Simulation summary

With r2SCAN meta-GGA, we obtain for MnAl3 (P4_2/mnm, no. 136) (remark: doubtful: it includes the strain energy of another functional's geometry) a formation energy of -0.1 eV/atom. In the lab, MnAl3 (phase not stated) shows a formation enthalpy of -15.3 kcal/mol (298 K). Calculations on WMo3P6As2 (Cm, no. 8) with r2SCAN meta-GGA yield a formation energy of -0.4 eV/atom. Calculations on HfSn3Te4 (I4mm, no. 107) with rVV10 yield a formation energy of -0.2 eV/atom. Calculations on Zr2CrZn (P4/mmm, no. 123) with DFT (PBEsol) yield a formation energy of 0.0 eV/atom.